First-principles data

Compound & Space group & Case & Method & Remark & Result & experiment \\
\hline
perovskite GdGaO$_3$ & - & - & r²SCAN & - & α$_V$/3 at 300 K (r2SCAN, full QHA) 8.4 ppm/°C; absolute ratio of negative- to positive-Grüneisen mode contributions to thermal expansion at 300 K, calculated with r²SCAN 0.00 % & - \\
CaVSi2O6 & C2/c & - & r2SCAN+U & - & volume 11.3 Å³/atom & - \\
fluorite CaF$_2$ & - & - & derived from diffusion Monte Carlo on cohesion (with LDA's fixed nodes) and from the RPA on formation and cohesion (on r2SCAN's orbitals) & - & amount by which the random phase approximation underestimates the cohesive energy 0.26 eV/atom & - \\
copper cadmium gallium telluride CuCd$_2$GaTe$_4$ & I$\bar{4}$2m & - & r²SCAN & - & ΔH$_f$ -0.43 eV/atom & - \\
Mn3Al10 & P63/mmc & (10-13) surface & r²SCAN & - & γ$_{surf}$ 1.47 J m-2 & - \\
TiAl2 & I41/amd & - & r²SCAN & - & bulk modulus B$_0$ 118 GPa & - \\
α-quartz SiO$_2$ & P3$_2$21 & - & r2SCAN+rVV10 & - & magnetic moment per atom 0.00 μ_B/atom & - \\
scandium cobalt germanide Sc$_2$CoGe$_2$ & C2/m & - & r²SCAN & - & magnetic moment per atom 0.00 μ_B/atom & - \\
iron silicide Fe$_{11}$Si$_5$ & Pm$\bar{3}$m & - & OFR2 & - & largest site-resolved magnetic moment 2.60 Bohr magnetons; volume magnetization μ$_{0M}$ 0.86 T; magnitude of the spin polarization at the Fermi level 74 %; energy by which FM order is favored over the best competing order 28 meV per magnetic atom & - \\
lutetium manganese germanide LuMn$_2$Ge$_2$ & I4/mmm & - & r²SCAN & - & ΔH$_f$ -0.50 eV/atom & - \\
sodium barium phosphide Na$_4$Ba$_3$P$_4$ & Immm & - & r2SCAN+rVV10 & - & volume 25.7 Å³/atom & - \\
In4SeS5 & Pmmn & (111) surface & r²SCAN & - & γ$_{surf}$ 0.30 J m-2 & - \\
(001) intermetallic CoZn$_3$ surface & I4/mmm & - & r²SCAN & - & vacuum work function 4.08 eV & - \\
silver magnesium gallium selenide AgMgGaSe$_3$ & C222$_1$ & - & r2SCAN+rVV10 & - & magnetic moment per atom 0.00 μ_B/atom & - \\
Li3OCl & Pm-3m & - & r²SCAN & - & bulk modulus B$_0$ 57 GPa & - \\
KBaBiO4 & I4mm & - & r²SCAN & - & modulus of rigidity 42 GPa; Young modulus 108 GPa & - \\
(211) intermetallic NiPt$_8$ surface & I4/mmm & - & r²SCAN & - & γ$_{surf}$ 1.94 J m-2 & - \\
lithium aluminum titanium oxide LiAlTiO$_4$ & Imma & (001) surface & r²SCAN & - & γ$_{surf}$ 1.29 J m-2 & - \\
zirconium nickel oxide Zr$_3$NiO & Cmcm & (130) surface, no spin & GGA-PBEsol & - & γ$_{surf}$ 1.78 J m-2 & - \\
Mg8PdPt2 & Immm & - & r²SCAN & the crystal is unstable & energy of decomposition with loss of solid magnesium -0.23 eV per Mg atom & - \\
manganese zinc antimonide MnZnSb & P2$_1$/m & (001) surface & r²SCAN & - & γ$_{surf}$ 0.51 J m-2 & - \\
LiAu7Al2 & I4/mmm & (101) surface & r²SCAN & - & γ$_{surf}$ 0.95 J m-2 & - \\
S & R$\bar{3}$ & - & r2SCAN+rVV10 & - & ΔH$_f$ 0.04 eV/atom & S (monoclinic, P21/c): formation enthalpy 0.29 kJ/mol (298 K) \\
GeSeS & I2$_1$2$_1$2$_1$ & - & r²SCAN & - & volume 26.3 Å³/atom & - \\